DFT results

Sc2AlGaO6 (space group R3)
functional: PW91
remark: doubtful: it includes the strain energy of another functional's geometry
energy of mixing from Al3GaO6 and Sc3GaO6 in the R3 structure: 18.91 meV/atom